Simulation summary

The reaction P(SiH3)3(g) + Cl* → P(SiH3)2* + SiH3Cl(g) (exchange with a surface group; the two bonds swap partners) at a surface Ge atom next to Ge on Cl-covered Si(001)-2×1 (2.36 nm² cell) was studied in rev-vdW-DF2//r2SCAN+rVV10 (remark: not checked against measurements), where its activation barrier (from the adsorbed state) equals 0.91 eV, its transition-state energy (relative to the separated reactants) equals 0.59 eV and its reverse barrier (from the adsorbed products) equals 0.54 eV. Within RPBE//r2SCAN+rVV10, the etch step *Al + *OH + HF(g) → *Al-F + H2O(g) (HF turning OH into H2O) on hydroxylated (0001) surface of α-Al$_{2}$O$_{3}$ with a bridging OH density of 15.3 nm⁻² (cell area 1.37 nm²) (remark: not checked against measurements; a lower path may exist) is found to have an activation barrier (from the adsorbed state) of 1.50 eV, a transition-state energy (relative to the separated reactants) of 0.94 eV and a reverse barrier (from the adsorbed products) of 1.95 eV. Within rev-vdW-DF2//r2SCAN+rVV10, the reaction Mo(PhEt)2 → C16H19Mo* + H* (by C-H scission, with the H going to the surface's N; Mo(PhEt)2 = bis(ethylbenzene)molybdenum) on pristine TiN(100) (supercell area of 1.16 nm²) (remark: r2SCAN+rVV10 missed its lab check on barriers; crowded by its periodic images) is found to have an activation barrier (from the adsorbed state) of 1.17 eV. Within rev-vdW-DF2//r2SCAN+rVV10, the reaction SiH3CH3(g) → SiH2CH3* + H* (dissociative adsorption) at the two atoms of one dimer (bare Si and bare Si) on otherwise H-covered Si(001)-2×1 (2.36 nm² cell) (remark: r2SCAN+rVV10 missed its lab check on barriers) is found to have an activation barrier (from the adsorbed state) of 0.29 eV, a transition-state energy (relative to the separated reactants) of -0.15 eV and a reverse barrier of 2.06 eV. Within r2SCAN+rVV10, the reaction 2 As (top layer) → As2(g) + a dimer vacancy (desorption of a group V dimer) at the two atoms of one dimer (bare As and bare As) on clean (001) surface of germanium with 2×1 periodicity (surface supercell of 2.56 nm²) (remark: not checked against measurements; no saddle was found) is found to have an activation barrier of 4.69 eV. Within HSE06-D3(BJ)//r2SCAN+rVV10, the reaction O-SiMe2(NMe2)* + iPrOH → O-SiMe2(OiPr)* + HNMe2 (co-reactant's ligand exchange; following O-H* + SiMe2(NMe2)2 → O-SiMe2(NMe2)* + HNMe2; the grafted Si is bonded to one O of the surface) on SiO$_{2}$(101) surface (α-cristobalite) bearing 4.9 OH/nm² as single silanols (surface supercell of 1.63 nm²) (remark: r2SCAN+rVV10 missed its lab check on barriers; a higher saddle may lie on the way) is found to have an activation barrier (from the adsorbed state) of 1.56 eV, a transition-state energy (relative to the separated reactants) of 0.61 eV and a reverse barrier (from the adsorbed products) of 1.40 eV. The reaction AsH2C(CH3)3(g) → AsHC(CH3)3* + H* (dissociative adsorption; AsHC(CH3)3 goes to the In atom and H to the P atom) at two top atoms that surface each other across a trough (bare In and bare P) on clean InP(110) slab (simulation cell of area 1.47 nm²) was studied in HSE06-D3(BJ)//r2SCAN+rVV10 (remark: r2SCAN+rVV10 missed its lab check on barriers), where its activation barrier (from the adsorbed state) equals 0.45 eV, its transition-state energy (relative to the separated reactants) equals -0.77 eV and its reverse barrier equals 0.25 eV. The reaction Hf-O + H2O → Hf-OH + H-O of one molecule with one Hf-O bond in amorphous HfSiO4 (at one 2.24 Å bond picked as typical, with the attacked Hf bonded to 6 O, and the leaving O to 1 Si and 2 Hf at angles of 104° and 127° to the bond) was studied in r2SCAN on r2SCAN+rVV10 geometries (remark: barely checked against measurements; a learned potential made the glass; other bonds change too; probably about 0.2 eV too low, to judge by coupled cluster on molecules; the search is unsure in glasses with a metal; includes the molecule's move from another atom, where it may react more easily; the attacked bond doesn't fully break), where its activation barrier (from the molecule's lowest state beside the bond) equals 1.13 eV. The reaction BuCCH → C6H9* + H* (by C-H scission; BuCCH = 1-hexyne) on bare W(110) (1.13 nm² cell) was studied in optB88-vdW//r2SCAN+rVV10 (remark: r2SCAN+rVV10 missed its lab check on barriers), where its activation barrier (from the adsorbed state) equals 1.15 eV and its transition-state energy (relative to the separated reactants) equals -3.29 eV. The ligand transfer F* + TiCl4 → Cl* + TiFCl3, which hands Cl to a top Ga atom (originally bonded to 5 F) on fivefold site of GaF$_{3}$(01$\bar{1}$2) (cell area 2.01 nm²) was studied in r2SCAN+rVV10 (remark: this method missed its lab check on barriers; no saddle was found; the ligand ends on another atom), where its activation barrier (from the adsorbed state) equals 1.25 eV and its overall barrier (largest rise from any state to a later one, desorption included) equals 1.25 eV. The reaction O-H* + Hf(NMe2)4 → O-Hf(NMe2)3* + HNMe2 (Hf(NMe2)4 = tetrakis(dimethylamido)hafnium) on β-Si$_{3}$N$_{4}$(0001) with 6.0 × 10¹⁴ cm⁻² OH and 6.0 × 10¹⁴ cm⁻² NH (supercell area of 1.50 nm²) was studied in ωB97M-V//r2SCAN+rVV10 (remark: r2SCAN+rVV10 missed its lab check on barriers; a lower path may exist; the slab has a lower form), where its activation barrier (from the adsorbed state) equals 0.19 eV and its transition-state energy (relative to the separated reactants) equals -0.86 eV. The reaction SiMe3(NMe2) → SiMe3* + NMe2* (SiMe3(NMe2) = (dimethylamino)trimethylsilane) on a-Ta$_{2}$O$_{5}$ (4.7 OH/nm²) (supercell area of 1.27 nm²) was studied in rev-vdW-DF2//r2SCAN+rVV10 (remark: r2SCAN+rVV10 missed its lab check on barriers; one patch of a glass that a learned potential made; the slab has a lower form), where its activation barrier (from the adsorbed state) equals 0.75 eV and its transition-state energy (relative to the separated reactants) equals -0.33 eV. Within ωB97M-V//r2SCAN+rVV10, the reaction C5H13O2Si* + H2 → C5H14O2Si + H* at a full inhibitor layer of trimethoxy(propyl)silane (bound by Si(nPr)(OMe)3 + H* → SiC5H13O2* + CH4O; 2.0 per nm²) on amorphous TiO2 with 4.1 OH per nm² (1.46 nm² cell) (remark: r2SCAN+rVV10 missed its lab check on layers' densities and losses; one patch of a glass that a learned potential made) is found to have an activation barrier (from the adsorbed state) of 2.47 eV, a transition-state energy (relative to the separated reactants) of 2.33 eV, a reaction energy (from the separated reactants to the adsorbed products) of 1.31 eV, a reaction energy (from the separated reactants to the separated products) of 2.50 eV, a reaction energy (from the separated reactants to the separated products, with the surface annealed) of 2.44 eV and a desorption energy of the gaseous product of 1.19 eV. Within ωB97M-V//r2SCAN+rVV10, the reaction Hf(NO3)4 → Hf(NO3)3* + NO3* on hydroxylated m-ZrO$_{2}$($\bar{1}$11) with 4.5 bridging OH/nm² (supercell area of 1.33 nm²) (remark: r2SCAN+rVV10 missed its lab check on barriers; a higher saddle may lie on the way; includes a rearrangement of the surface; the adsorbed molecule has a nearly broken bond) is found to have an activation barrier (from the adsorbed state) of 0.87 eV. Within rev-vdW-DF2//r2SCAN+rVV10, the reaction Mo(NMe2)4 → Mo(NMe2)3* + NMe2* (Mo(NMe2)4 = tetrakis(dimethylamido)molybdenum) at a full inhibitor layer of acetic acid (bound by AcOH → C2H3O* + O* + ½ H2; 3.9 per nm²), less one molecule per cell, on Mo (110), bare (supercell area of 1.54 nm²) (remark: not checked against measurements; its electronic state is in doubt; the adsorbed precursor is ionized, so this holds only at about one per cell) is found to have an activation barrier (from the adsorbed state) of 0.46 eV. Within rev-vdW-DF2//r2SCAN+rVV10, the reaction C2H5O* + H2 → EtOH + H* at a full inhibitor layer of ethanol (bound by EtOH + OH* → C2H5O* + H2O; 5.6 per nm²) on Cu2O(100) with 5.6 bridging OH per nm² (a model of copper's native oxide) (1.43 nm² cell) (remark: r2SCAN+rVV10 missed its lab check on layers' densities and losses) is found to have an activation barrier (from the adsorbed state) of 1.20 eV, a transition-state energy (relative to the separated reactants) of 1.16 eV and a reaction energy (from the separated reactants to the separated products) of 0.25 eV. The reaction O-H* + SiMe3(NMe2) → O-SiMe3* + HNMe2 (SiMe3(NMe2) = (dimethylamino)trimethylsilane) on a-HfO$_{2}$ (6.7 OH/nm²) (supercell area of 1.19 nm²) was studied in rev-vdW-DF2//r2SCAN+rVV10 (remark: r2SCAN+rVV10 missed its lab check on barriers; one patch of a glass that a learned potential made), where its activation barrier (from the adsorbed state) equals 0.59 eV and its transition-state energy (relative to the separated reactants) equals -0.29 eV. Within ωB97M-V//r2SCAN+rVV10, the reaction OH* + EtSH → SEt* + H2O (surface group's replacement) on hydroxyl-terminated β-Ga$_{2}$O$_{3}$(010), 5.8 terminal OH and 5.8 bridging OH per nm² (surface supercell of 1.37 nm²) (remark: not checked against measurements) is found to have an activation barrier (from the adsorbed state) of 0.52 eV, a transition-state energy (relative to the separated reactants) of -0.22 eV, a reverse barrier (from the adsorbed products) of 0.56 eV and an overall barrier (largest rise from any state to a later one, desorption included) of 0.56 eV. Within rev-vdW-DF2//r2SCAN+rVV10, the reaction SiH4(g) + Cl* → H* + SiH3Cl(g) (exchange with a surface group; the two bonds swap partners) at a surface Sn atom next to Ge on Cl-covered Ge(001)-2×1 (surface supercell of 2.56 nm²) (remark: not checked against measurements) is found to have an activation barrier (from the adsorbed state) of 1.18 eV, a transition-state energy (relative to the separated reactants) of 1.03 eV, a reverse barrier (from the adsorbed products) of 1.10 eV and an overall barrier (largest rise from any state to a later one, desorption included) of 1.18 eV. The reaction O-H* + Hf(NMe2)4 → O-Hf(NMe2)3* + HNMe2 (first ligand exchange) on hydroxylated MgO(111) with 13.1 bridging OH per nm² (surface supercell of 0.91 nm²) was studied in rev-vdW-DF2//r2SCAN+rVV10 (remark: r2SCAN+rVV10 missed its lab check on barriers; crowded by its periodic images), where its activation barrier (from the adsorbed state) equals 0.28 eV, its transition-state energy (relative to the separated reactants) equals -0.55 eV and its reverse barrier (from the adsorbed products) equals 1.11 eV. Within rev-vdW-DF2//r2SCAN+rVV10, the reaction HfCp2Me2 → C12H15Hf* + H* (by C-H scission; HfCp2Me2 = bis(cyclopentadienyl)dimethylhafnium) on pristine C54-TiSi$_{2}$(001) (supercell area of 1.57 nm²) (remark: r2SCAN+rVV10 missed its lab check on barriers; a lower, reacted state exists; the slab has a lower form) is found to have an activation barrier (from the adsorbed state) of 0.56 eV. The ligand transfer O* + COF2 → O-COF* + F*, which hands F to a top Zn atom (originally bonded to 3 O) on bare wurtzite ZnO(10-10) (1.34 nm² cell) was studied in rev-vdW-DF2//r2SCAN+rVV10 (remark: not checked against measurements), where its activation barrier (from the adsorbed state) equals 0.15 eV, its transition-state energy (relative to the separated reactants) equals -1.03 eV and its reverse barrier equals 1.07 eV. Within RPBE//r2SCAN+rVV10, the etch step (*Ge)2(*GeH)GeF + HF(g) + HF(g) → (*Ge)2GeF2 + *GeH2 + HF(g) (HF breaking the Ge-Ge dimer bond, with a second HF as the proton's relay) on Ge(100)-2×1 with the dangling bond of every dimer atom saturated by one H (in-plane cell area of 1.28 nm²) (remark: r2SCAN+rVV10 missed its lab check on barriers; a higher saddle may lie on the way) is found to have an activation barrier (from the adsorbed state) of 1.65 eV, a transition-state energy (relative to the separated reactants) of 1.24 eV and a reverse barrier (from the adsorbed products) of 1.55 eV. The reaction CCTBA → Co2(CO)5(C6H10)* + CO* (CCTBA = dicobalt hexacarbonyl tert-butylacetylene) on Ru (0001), bare (supercell area of 1.01 nm²) was studied in optB88-vdW//r2SCAN+rVV10 (remark: r2SCAN+rVV10 missed its lab check on barriers; a lower path may exist; the adsorbed molecule has a nearly broken bond), where its activation barrier (from the adsorbed state) equals 0.33 eV.